Computed values

At the HISS level, N-decorated O vacancy near the interface of amorphous SiO2 on amorphous InGaZnO4 (interface model 2) (6.6 Å into the a-InGaZnO4 from interface 1) (remark: one site in one model; a nearby site is lower; a lower state of another sort isn't counted; a lower structure may be missing; the passivant doesn't stay bonded at the defect; includes a wider rearrangement of the stack; an unsure charge correction; not checked against measurements) shows a binding energy (positive if bound) relative to a free N atom (Fermi level at the VBM of amorphous InGaZnO4) of 10.05 eV.